The band of the antisymmetric Ge-H stretch of GeH3 bonded to Ge (2 modes per cell) at the reacting site after the step GeH4(g) → GeH3* + H* (at neighbouring atoms of two dimers in one row (bare Ge and bare Ge)) on bare Si(001) slab with the (2×1) reconstruction (in-plane cell area of 2.4 nm²) was studied in rev-vdW-DF2 (remark: not checked against measurements; the product may have lower forms), where its surface-normal component of the infrared intensity per cell equals 11 km/mol.

Within PBEsol, the band of the scissor of SiH2 bonded to two O (one mode per cell) at the reacting site after the step O-H* + O-SiH3* → (O)2SiH2* + H2 (earlier: SiH3(NiPr2) binds at O-H and loses NiPr2 as HNiPr2) on amorphous SiO$_2$ surface carrying 4.1 × 10¹⁴ OH/cm² (in-plane cell area of 1.5 nm²) (remark: not checked against measurements; one small patch, and a learned potential made the glass; the product may have lower forms) is found to have a surface-normal component of the infrared intensity per cell of 100 km/mol.

The band of the bend of NH bonded to two Si (one mode per cell) at the reacting site before the step N-MoF5* + N2H4 → N-MoF4(NHNH2)* + HF (earlier: MoF6 binds at N-H and loses F as HF; one surface proton had also moved) on β-Si$_3$N$_4$(0001) functionalized with NH$_2$ at 6.0/nm² and NH at 6.0/nm² (in-plane cell area of 1.5 nm²) was studied in r2SCAN+rVV10 (remark: not checked against measurements), where its surface-normal component of the infrared intensity per cell equals 4.6 km/mol.

Within rev-vdW-DF2, the band of the Si-Si stretch of SiH bonded to two Cl and Si (mixed with the motion of the slab's own bonds; symmetric Si-Cl stretch of Cl bonded to Si; one mode per cell) at the reacting site after the step SiH2Cl2(g) → SiHCl2* + H* (at the two atoms of one dimer (bare Si and bare Si)) on clean Si0.25Ge0.75(001)-2×1 (in-plane cell area of 2.5 nm²) (remark: not checked against measurements; the product may have lower forms) is found to have a surface-normal component of the infrared intensity per cell of 6.5 km/mol.

Within rev-vdW-DF2, the band of the torsion of CH3 bonded to N (mixed with the skeletal bend at Hf bonded to Ge and three N; 3 modes per cell) at the reacting site after the step Ge-H* + Hf(NMe2)4 → Ge-Hf(NMe2)3* + HNMe2 on Ge(100)-(2×1)-H phase with all dimers doubly occupied as H–Ge–Ge–H (in-plane cell area of 1.3 nm²) (remark: not checked against measurements; the product may have lower forms) is found to have a surface-normal component of the infrared intensity per cell of 12 km/mol.

Within r2SCAN+rVV10, the band of the O-H stretch of hydrogen-bonded OH bonded to two Hf (the lower in wavenumber of 2 such; one mode per cell) at the reacting site after the step O-H* + WF6 → O-WF5* + HF on hydroxylated m-HfO$_2$(-111) surface (OH coverage: 2.3 nm⁻² terminal, 2.3 nm⁻² bridging) (in-plane cell area of 1.3 nm²) (remark: not checked against measurements; the product may have lower forms) is found to have a surface-normal component of the infrared intensity per cell of 24 km/mol.